First-principles data

r²SCAN predicts that BiInNi2Ti2 (I-42d) has a density-of-states mass of conduction electrons of 2.0 mₑ, an effective density of states in the conduction band at room temperature of 7.1e+19 cm^-3, a gap to the next-higher conduction band of 0.00 eV, a hole effective mass of 1.3 mₑ, a valence band DOS mass of 4.1 mₑ and an effective valence band density of states (300 K) of 2.1e+20 cm^-3.
r²SCAN predicts that HgCuF4 (I4/mcm) has a density-of-states mass of conduction electrons of 0.46 mₑ, an effective density of states in the conduction band at room temperature of 7.9e+18 cm^-3, a separation between the lowest conduction band and the next one of the same spin of 0.47 eV, a hole effective mass of 49 mₑ, a valence band DOS mass of 22 mₑ and an effective valence band density of states (300 K) of 2.5e+21 cm^-3.
r2SCAN+rVV10 gives UTl2GeS4 (P2/m) a density-of-states mass of conduction electrons of 2.1 mₑ, an effective density of states in the conduction band at room temperature of 7.8e+19 cm^-3, a separation between the lowest conduction band and the next one of the same spin of 0.03 eV, a hole effective mass of 1.7 mₑ, a valence band DOS mass of 4.8 mₑ and an effective valence band density of states (300 K) of 2.7e+20 cm^-3.
r²SCAN gives Na3Sr2TaO6 (C2/m) a density-of-states mass of conduction electrons of 0.53 mₑ, an effective density of states in the conduction band at room temperature of 9.8e+18 cm^-3, a gap to the next-higher conduction band of 1.00 eV, a hole effective mass of 4.7 mₑ, a valence band DOS mass of 11 mₑ and an effective valence band density of states (300 K) of 8.7e+20 cm^-3.
r²SCAN gives Cm6ReO12 (R-3) a density-of-states mass of conduction electrons of 9.2 mₑ, an effective density of states in the conduction band at room temperature of 7e+20 cm^-3, a separation between the lowest conduction band and the next one of the same spin of 0.04 eV, a hole effective mass of 50 mₑ, a valence band DOS mass of 16 mₑ and an effective valence band density of states (300 K) of 1.6e+21 cm^-3.
r²SCAN predicts that CuAl2AsSe2 (I-4m2) has a density-of-states mass of conduction electrons of 0.23 mₑ, an effective density of states in the conduction band at room temperature of 2.8e+18 cm^-3, a gap to the next-higher conduction band of 0.88 eV, a hole effective mass of 0.89 mₑ, a valence band DOS mass of 2.0 mₑ and an effective valence band density of states (300 K) of 7e+19 cm^-3.
r2SCAN+rVV10 predicts that InK3I4 (Cmmm) has a density-of-states mass of conduction electrons of 1.1 mₑ, an effective density of states in the conduction band at room temperature of 2.8e+19 cm^-3, a gap to the next-higher conduction band of 0.53 eV, a hole effective mass of 2.9 mₑ, a valence band DOS mass of 8.5 mₑ and an effective valence band density of states (300 K) of 6.2e+20 cm^-3.
r2SCAN+U gives Hg2Co2O2(SO4)2·H2O (Pbcm) a density-of-states mass of conduction electrons of 0.61 mₑ, an effective density of states in the conduction band at room temperature of 1.2e+19 cm^-3, a separation between the lowest conduction band and the next one of the same spin of 0.21 eV, a hole effective mass of 45 mₑ, a valence band DOS mass of 17 mₑ and an effective valence band density of states (300 K) of 1.7e+21 cm^-3.
r2SCAN+U gives CoSrTeO5 (C2/c) a density-of-states mass of conduction electrons of 0.48 mₑ, an effective density of states in the conduction band at room temperature of 8.4e+18 cm^-3, a separation between the lowest conduction band and the next one of the same spin of 1.16 eV, a hole effective mass of 18 mₑ, a valence band DOS mass of 14 mₑ and an effective valence band density of states (300 K) of 1.3e+21 cm^-3.
r2SCAN+rVV10 predicts that Sn2LiKCl6 (P1) has a density-of-states mass of conduction electrons of 1.1 mₑ, an effective density of states in the conduction band at room temperature of 2.8e+19 cm^-3, a gap to the next-higher conduction band of 0.46 eV, a hole effective mass of 1.7 mₑ, a valence band DOS mass of 1.6 mₑ and an effective valence band density of states (300 K) of 5.3e+19 cm^-3.
r²SCAN gives ReMgCa2N4 (Pmn2_1) a density-of-states mass of conduction electrons of 2.4 mₑ, an effective density of states in the conduction band at room temperature of 9.4e+19 cm^-3, a separation between the lowest conduction band and the next one of the same spin of 0.00 eV, a hole effective mass of 2.6 mₑ, a valence band DOS mass of 5.9 mₑ and an effective valence band density of states (300 K) of 3.6e+20 cm^-3.
r²SCAN predicts that ErNaO2 (R-3m) has a density-of-states mass of conduction electrons of 0.41 mₑ, an effective density of states in the conduction band at room temperature of 6.6e+18 cm^-3, a gap to the next-higher conduction band of 2.17 eV, a hole effective mass of 2.7 mₑ, a valence band DOS mass of 7.4 mₑ and an effective valence band density of states (300 K) of 5e+20 cm^-3.
r2SCAN+U gives trirutile CoSb2O6 a density-of-states mass of conduction electrons of 0.28 mₑ, an effective density of states in the conduction band at room temperature of 3.8e+18 cm^-3, a separation between the lowest conduction band and the next one of the same spin of 2.09 eV, a hole effective mass of 15 mₑ, a valence band DOS mass of 11 mₑ and an effective valence band density of states (300 K) of 9.4e+20 cm^-3.
r²SCAN gives TaK2H7 (C2/c) a density-of-states mass of conduction electrons of 8.8 mₑ, an effective density of states in the conduction band at room temperature of 6.6e+20 cm^-3, a gap to the next-higher conduction band of 0.00 eV, a hole effective mass of 1.7 mₑ, a valence band DOS mass of 3.1 mₑ and an effective valence band density of states (300 K) of 1.4e+20 cm^-3.
r²SCAN predicts that NiZn4Se5 (P1) has a density-of-states mass of conduction electrons of 3.3 mₑ, an effective density of states in the conduction band at room temperature of 1.5e+20 cm^-3, a separation between the lowest conduction band and the next one of the same spin of 0.08 eV, a hole effective mass of 0.41 mₑ, a valence band DOS mass of 0.70 mₑ and an effective valence band density of states (300 K) of 1.5e+19 cm^-3.
r2SCAN+U predicts that V2O9P2 (Pbcn) has a density-of-states mass of conduction electrons of 9.0 mₑ, an effective density of states in the conduction band at room temperature of 6.7e+20 cm^-3, a separation between the lowest conduction band and the next one of the same spin of 0.00 eV, a hole effective mass of 26 mₑ, a valence band DOS mass of 31 mₑ and an effective valence band density of states (300 K) of 4.3e+21 cm^-3.
r2SCAN+U predicts that NiMgF4 (Cmmm) has a density-of-states mass of conduction electrons of 25 mₑ, an effective density of states in the conduction band at room temperature of 3.2e+21 cm^-3, a separation between the lowest conduction band and the next one of the same spin of 0.05 eV, a hole effective mass of 10 mₑ, a valence band DOS mass of 9.9 mₑ and an effective valence band density of states (300 K) of 7.9e+20 cm^-3.
r²SCAN predicts that Ru7Ba2O18 (P-1) has a density-of-states mass of conduction electrons of 9.6 mₑ, an effective density of states in the conduction band at room temperature of 7.5e+20 cm^-3, a separation between the lowest conduction band and the next one of the same spin of 0.00 eV, a hole effective mass of 12 mₑ, a valence band DOS mass of 10 mₑ and an effective valence band density of states (300 K) of 8.3e+20 cm^-3.
r²SCAN gives ScBiBa2O5 (Cmc2_1) a density-of-states mass of conduction electrons of 2.0 mₑ, an effective density of states in the conduction band at room temperature of 7.3e+19 cm^-3, a gap to the next-higher conduction band of 0.00 eV, a hole effective mass of 6.9 mₑ, a valence band DOS mass of 11 mₑ and an effective valence band density of states (300 K) of 9.7e+20 cm^-3.
r2SCAN+rVV10 gives UBa2Li3S6 (C2/m) a density-of-states mass of conduction electrons of 18 mₑ, an effective density of states in the conduction band at room temperature of 1.8e+21 cm^-3, a separation between the lowest conduction band and the next one of the same spin of 0.00 eV, a valence band DOS mass of 23 mₑ, an effective valence band density of states (300 K) of 2.8e+21 cm^-3 and an energy separation to the next valence band of the same spin of 0.49 eV.
r²SCAN gives WO3 (Pm-3m) a density-of-states mass of conduction electrons of 2.0 mₑ, an effective density of states in the conduction band at room temperature of 7e+19 cm^-3, a gap to the next-higher conduction band of 0.00 eV, a hole effective mass of 1.9 mₑ, a valence band DOS mass of 10 mₑ and an effective valence band density of states (300 K) of 8.3e+20 cm^-3.
r2SCAN+rVV10 predicts that SnAgH2F8 (P-1) has a density-of-states mass of conduction electrons of 21 mₑ, an effective density of states in the conduction band at room temperature of 2.4e+21 cm^-3, a separation between the lowest conduction band and the next one of the same spin of 3.39 eV, a hole effective mass of 39 mₑ, a hole mass mh along the layers of 30 mₑ and a valence band DOS mass of 16 mₑ.
r2SCAN+rVV10 gives C5H5NO5S (P2_12_12_1) a density-of-states mass of conduction electrons of 14 mₑ, an effective density of states in the conduction band at room temperature of 1.3e+21 cm^-3, a gap to the next-higher conduction band of 0.00 eV, a hole effective mass of 6.2 mₑ, a valence band DOS mass of 4.8 mₑ and an effective valence band density of states (300 K) of 2.7e+20 cm^-3.
r2SCAN+rVV10 predicts that PuMnKTe3 (P2_1/m) has a density-of-states mass of conduction electrons of 6.9 mₑ, an effective density of states in the conduction band at room temperature of 4.5e+20 cm^-3, a separation between the lowest conduction band and the next one of the same spin of 0.05 eV, an energy distance to the bottom of the conduction band of opposite spin of 0.69 eV, a hole effective mass of 1.9 mₑ and a valence band DOS mass of 4.0 mₑ.